{"formula": "Al(CH3)3I adsorbed on the Mo (321) facet", "xc": "r²SCAN+rVV10//rev-vdW-DF2", "remark": "the same calculation in rev-vdW-DF2 missed its lab check; some starts fell apart, so it may be short-lived", "ΔEf [Al(s), CH4(g), HI(g), H2(g) reference] [eV]": -1.91}
{"formula": "clean ruthenium (0001) surface", "case": "reaction Ru(dmbd)(CO)3 → Ru(dmbd)(CO)2* + CO* (Ru(dmbd)(CO)3 = tricarbonyl(2,3-dimethylbutadiene)ruthenium) at a full inhibitor layer of acetylacetone (enol) (bound by Hacac → C5H7O2* + ½ H2; 2.5 per nm²), 1.57 nm² cell", "xc": "r²SCAN+rVV10", "remark": "not checked against measurements; the inhibitors move aside, over an unknown barrier; the top may be a constrained point on the way into the layer", "transition-state energy relative to the separated reactants [eV]": 1.05}
{"formula": "methylated amorphous SiO2 with 2.8 × 10¹⁴ Si-CH3/cm² and 1.4 × 10¹⁴ OH/cm² (SiOCH model)", "case": "reaction toluidine → C7H8N* + H* (by N-H scission, opening one of the surface's Si-O bonds; toluidine = p-toluidine), 1.45 nm² cell", "xc": "rev-vdW-DF2//r²SCAN+rVV10", "remark": "r2SCAN+rVV10 missed its lab check on barriers; one patch of a glass that a learned potential made; the slab may have a lower form", "barrier height measured from the adsorbed state [eV]": 1.93, "transition-state energy relative to the separated reactants [eV]": 0.94}
{"formula": "a-InGaZnO (In:Ga:Zn = 5:1:6)", "case": "O atom (bonded to 2 In and 1 Ga; 3.88 Å from the defect) at an O vacancy (charge 0; the missing O was bonded to 1 In, 1 Ga and 1 Zn; nearest metals Ga at 1.5 Å, Zn at 1.7 Å, In at 2.4 Å, Zn at 3.2 Å and In at 3.7 Å)", "xc": "LAK on r²SCAN geometries", "remark": "such values missed their lab check; a learned potential made the glass", "oxygen-17 quadrupolar coupling C_Q [MHz]": 4.46}
{"formula": "gas-phase abstraction Al(CH3CH(CH3)O)(CH3)2 + OH → Al(CH3C(CH3)O)(CH3)2 + H2O", "xc": "ωB97X-D3(BJ)", "ΔSr(T = 298 K, P = 1 bar) [J/(mol K)]": 11.2, "vibrational zero-point term in ΔrH [kJ/mol]": -3.2}
{"formula": "Si-N bond breaking in silicon nitride (modeled by the cluster Si(OH)3-N(SiH3)2) by H2O with assistance from 1,2-ethanediamine in aqueous solution", "case": "3 further explicit waters, etchant at 1 mol/L, associative path", "xc": "LC-ωPBE-D3(BJ)/SMD//B3LYP-D4", "remark": "this method missed its lab check", "ΔG of the reactant complex vs. separated reactants (25 °C) [kJ/mol]": 0.1, "free energy of TS1 (Si–O formation with H transfer) relative to the isolated reactants at 25 °C [kJ/mol]": 57.3, "relative Gibbs energy of intermediate 1 (adduct, 25 °C, separated reactants = 0) [kJ/mol]": 35.6, "ΔG of TS2 vs. separated reactants (H transfer, 25 °C) [kJ/mol]": 59.5, "Gibbs free energy of the second intermediate (adduct) relative to the separated reactants at 25 °C [kJ/mol]": 53.8, "ΔG of the product complex vs. separated reactants (25 °C) [kJ/mol]": -21.5}
{"formula": "am-InGaZnO4", "case": "O atom (bonded to 2 In and 2 Zn; 3.79 Å from the defect) at interstitial H (charge -1; as H on metal; nearest metals Zn at 1.7 Å, In at 1.8 Å, Zn at 2.8 Å, In at 2.8 Å and Ga at 2.9 Å)", "xc": "r²SCAN", "remark": "such values missed their lab check; a learned potential made the glass; usually not the lowest form at this charge", "oxygen-17 quadrupolar coupling C_Q [MHz]": 3.72, "asymmetry parameter of the nuclear quadrupole interaction": 0.20}
{"formula": "wurtzite-type CoO(0001) surface with a bridging OH coverage of 5.7 nm⁻² (model of the native oxide of Co)", "case": "reaction O-H* + HfCp(OMe)3 → O-Hf(OMe)3* + CpH (HfCp(OMe)3 = (cyclopentadienyl)trimethoxohafnium), 1.40 nm² cell", "xc": "HSE06-D3(BJ)//r²SCAN+rVV10", "remark": "r2SCAN+rVV10 missed its lab check on barriers; other bonds change too", "transition-state energy relative to the separated reactants [eV]": -1.40}
{"formula": "HfO2 on Si(001)", "case": "Hf atom (bonded to 5 O at 1.97 to 2.21 Å and 1 Sb at 3.34 Å; bonded to the added Sb; 2.4 Å into the amorphous HfO2 from the interface) at a Si dangling bond (backed by three Si) with Sb in place of the Si (charge 0; 0.3 Å into the Si from the interface) in a stack", "xc": "HSE06 ΔSCF", "remark": "atoms' shifts narrowly missed their lab check; one small model of the interface; the frozen core made Hf's shifts 21% too large in test molecules", "Hf 4f CLS vs. the same atom with the defect absent [eV]": -0.18}
{"formula": "ZnSe", "sg": "No. 216", "case": "Cd_Zn at the (111) intrinsic stacking fault, charge 0", "xc": "PBEsol on r²SCAN geometries", "remark": "not checked against measurements", "segregation energy at the site closest to the fault plane (negative = bound) [eV]": -0.020}
{"formula": "amorphous indium zinc oxide with an atomic In:Zn ratio of 1:1", "case": "O atom (bonded to 3 In at 2.03 to 2.17 Å), defect-free, quenched sample 1", "xc": "r²SCAN with semicore states", "remark": "such values missed their lab check; a learned potential made the glass", "oxygen-17 quadrupolar coupling C_Q [MHz]": 6.14}
{"formula": "amorphous silicon oxycarbide with 9% C and without H, containing one interstitial Ga atom", "case": "mean over cells' lowest sites", "xc": "HSE06 on r²SCAN geometries", "remark": "not checked against measurements; the glass is a bond-switching model; charge or spin leaves the guest in some cells", "(3+/2+) defect level above the top of the valence band [eV]": 0.59, "(2+/+) defect level above the top of the valence band [eV]": 0.83}